{"compound": "XeF2 adsorption on chlorinated monoclinic HfO2(-111) bearing 2.3 μ1-Cl and 6.9 μ2-Cl per nm²", "system": "coverage 0.76 per nm², reacted: split into Xe (unbound) and 2 × F (on Hf), 2 Xe-F bonds opened", "method": "HSE06-D3//r²SCAN+rVV10", "remark": "not checked against measurements; other products may be lower", "reactive adsorption energy from the gas (negative if exothermic) [eV]": -3.32}
{"compound": "non-crystalline In–Ga–Zn oxide with [In]:[Ga]:[Zn] = 1:2:1", "system": "Ga atom (bonded to 4 O; 2.86 Å from the defect) at interstitial H (charge -1; as a hydroxyl; nearest metals Ga at 2.3 Å, In at 2.5 Å, Ga at 2.6 Å, In at 2.8 Å and Ga at 2.9 Å)", "method": "r2SCAN", "remark": "such values missed their lab check; a learned potential made the glass; it may ionize in a larger cell; metals trap two of the electrons, and in HSE06 such forms are almost never as stable as charge +1; includes a lasting rearrangement of the glass", "⁷¹Ga C_Q [MHz]": 18.1, "electric-field-gradient (EFG) asymmetry η": 0.51}
{"compound": "an N vacancy near the interface of Si3N4 on the polar faces of GaN", "system": "4.0 Å into the amorphous Si3N4 from interface 2, the N face, (000-1), of GaN against Si3N4, at a site bonded to 3 Si", "method": "r2SCAN", "remark": "one site in one model; the same calculation in HSE06 missed its lab check", "disproportionation energy U_eff for 2 D^q → D^(q+1) + D^(q−1), q = +1 [eV]": 2.33}
{"compound": "beta-Si3N4", "system": "C_Si–P_Si pair, in its lowest form at each charge", "method": "HSE06", "remark": "not checked against measurements", "relaxation volume in charge state 0 [Å³]": -7.5}
{"compound": "rutile cell of 8 TiO2 formula units with 2 Ti replaced with Ga and 1 O atom removed", "system": "lowest arrangement found, (001) film at -2% biaxial strain, space group Cm, the ideal rutile cell's axes a ≤ b", "method": "PBEsol on r²SCAN+rVV10 geometries", "remark": "this method missed its lab check", "electronic dielectric constant along a": 6.26, "ion-clamped dielectric constant along b": 6.26, "ε∞ along c": 7.03}
{"compound": "amorphous gallium-zinc oxide (1:5 Ga:Zn)", "system": "Zn atom (neighbours O at 1.91, 1.98 and 2.00 Å; nearest metal Zn at 2.84 Å; 2.47 Å from the defect) at an O vacancy (charge +1; the missing O was bonded to 4 Zn; nearest metals Zn at 1.8 Å, Zn at 2.1 Å, Zn at 2.3 Å, Zn at 2.5 Å and Zn at 3.4 Å)", "method": "LAK on r²SCAN geometries", "remark": "a learned potential made the glass; this form is never the stable one in HSE06", "s-orbital spin population in the atom's PAW sphere [electrons]": 0.015, "p contribution to the atom's net spin in its projector augmented-wave (PAW) sphere [electrons]": 0.021, "net spin of d character in the atom's projector augmented-wave sphere [electrons]": 0.015}
{"compound": "gaseous Sc(OMe)2⁻", "system": "singlet, anion of: dimethoxoscandium", "method": "r²SCAN-D4//ωB97X-D3(BJ)", "electronic energy difference (triplet minus singlet) [eV]": 0.27}
{"compound": "the gas-phase dissociation Pt(CO)2(NH3) → Pt(CO)(NH3) + CO", "method": "PBE0-D3(BJ)//ωB97X-D3(BJ)", "remark": "not checked against measurements", "bond dissociation energy at 0 K [eV]": 0.79}
{"compound": "amorphous SiOC (9 at.% C, no H, modeled as Si42C10O64)", "system": "reaction Si-O + H2O → Si-OH + H-O of one molecule with one Si-O bond, at one 1.67 Å bond picked for a low transition state, with the attacked Si bonded to 4 O, and the leaving O to 2 Si at an angle of 133° to the bond", "method": "r²SCAN+rVV10", "remark": "not checked against measurements; the glass is a bond-switching model; other bonds change too", "energy of the molecular precursor state relative to the gas-phase molecule plus the empty glass [eV]": -0.85}
{"compound": "zinc-blende Ge0.5Si0.5", "system": "H_Ge", "method": "DD-RSH-CAM", "PL FWHM (300 K, electron capture, initial charge 0) [eV]": 0.29}
{"compound": "amorphous indium-zinc oxide (1:5 In:Zn)", "system": "Zn atom (with a share of the trapped electrons; neighbours O at 1.94, 1.98 and 2.06 Å; nearest metal In at 2.85 Å; 4.37 Å from the defect) at interstitial H (charge -1; as a hydroxyl; nearest metals Zn at 2.3 Å, Zn at 2.4 Å, Zn at 2.4 Å, Zn at 2.5 Å and In at 2.8 Å)", "method": "LAK on r²SCAN geometries", "remark": "such values missed their lab check; a learned potential made the glass; it may ionize in a larger cell; metals trap two of the electrons, and in HSE06 such forms are almost never as stable as charge +1", "⁶⁷Zn quadrupole coupling constant (C_Q) [MHz]": -18.7, "electric-field-gradient (EFG) asymmetry η": 0.67}
{"compound": "elementary step SiF2I2* + * → SiF2I* + I* on Mo3Si(110) with Si termination", "method": "harmonic transition-state theory on optB88-vdW//rev-vdW-DF2", "remark": "the same calculation in rev-vdW-DF2 missed its lab check on barriers; the barrier may be too low, as DFT didn't follow the whole path", "log10 of the forward rate constant in s⁻¹ at 200 °C": 12.2, "log10 of the forward rate constant in s⁻¹ at 300 °C": 12.2, "log10 of the forward rate constant in s⁻¹ at 400 °C": 12.2, "base-10 logarithm of the per-site reverse rate constant in s⁻¹ at 300 °C and unit coverages": 6.3, "reactive sticking coefficient at 300 °C (log10)": 0.0}
{"compound": "bixbyite In2O3", "system": "Sc_In, charge +1, spin 1/2, on the In site with 6 O at a mean 2.19 Å, about C1 symmetry, nucleus: In with 6 O at 2.13 to 2.30 Å, 4.87 Å from the atom with the most spin", "method": "PBEsol on HSE06 geometries", "e²Qq/h of ¹¹⁵In [MHz]": -93.7, "spin density integrated over the atom's Voronoi cell [electrons]": 0.001}
{"compound": "Li4La3Ge4", "space_group": "Immm", "system": "r2SCAN structure, axes a < b < c", "method": "r2SCAN", "Fermi velocity averaged over the Fermi surface [×10⁵ m/s]": 4.39}
{"compound": "reaction chain-C6* → CCCCC* + C* on Al-terminated θ-CuAl2(001)", "system": "chain-C6: a chain of bare carbon atoms", "method": "harmonic transition-state theory on RPBE//rev-vdW-DF2", "remark": "the surface itself rearranges", "log10 of the forward rate constant in s⁻¹ at 200 °C": -2.8, "log10 of the forward rate constant in s⁻¹ at 300 °C": -0.1, "log10 of the forward rate constant in s⁻¹ at 400 °C": 1.8, "base-10 logarithm of the per-site reverse rate constant in s⁻¹ at 300 °C and unit coverages": -0.8}
{"compound": "Sc-Sn compound Sc5Sn3", "space_group": "P63/mcm", "system": "r2SCAN structure", "method": "HSE06 + Boltzmann transport with a constant relaxation time", "remark": "the same calculation in r2SCAN missed its lab check on Hall coefficients for a constant mean free path; a component's sign depends on the scattering that is assumed", "ordinary low-field Hall coefficient RH for B ∥ a at 295 K (negative for electrons) [×10⁻¹⁰ m³/C]": -3.34, "low-field ordinary Hall coefficient RH at 295 K for B ∥ c [×10⁻¹⁰ m³/C]": 6.00, "low-field ordinary Hall constant at 295 K, averaged over field directions (positive if hole-like) [×10⁻¹⁰ m³/C]": -0.226}